Simulation summary

formula	space group	system	method	Ir displacement from the ideal lattice site [Å]
bixbyite In2O3	Ia-3	Ir on In's site, S6-symmetric In site, charge +1, 1 unpaired electron	r2SCAN	0.00